Simulation summary

We ran DFT (r2SCAN) on TiZnZr2 (P4_2/mmc) and found that its resistivity ρ at 300 K is 53.4 uOhm cm.
We ran DFT (r2SCAN) on Zr2AuAl2 (P4/mbm) and found that its resistivity ρ at 300 K is 55.2 uOhm cm.
When CuIr2La2 (Immm) is calculated with DFT (r2SCAN), the resistivity ρ at 300 K is 44.4 uOhm cm.
Experiment gives unstrained Mo (Im-3m) a resistivity of 5.17 μΩ cm (273 K). When body-centered cubic Mo (-1.6% isotropic strain within the (110) plane) is calculated with DFT (PBEsol), the resistivity ρ at 300 K is 5.0 uOhm cm.
We ran DFT (PBEsol) on Al3Rh (C2/c) and found that its resistivity ρ at 300 K is 28.5 uOhm cm.
As measured, unstrained IrO2 (rutile, P42/mnm) has a resistivity of 49 μΩ cm (300 K). When rutile IrO2 (-1.5% axial strain in the [001] direction) is calculated with DFT (r2SCAN), the resistivity ρ at 300 K is 8.6 uOhm cm.
We ran DFT (PBEsol) on CuGeSr2 (Amm2) and found that its resistivity ρ at 300 K is 46.1 uOhm cm.
We ran DFT (PBEsol) on InPd6Sn (Fm-3m) and found that its resistivity ρ at 300 K is 21.4 uOhm cm.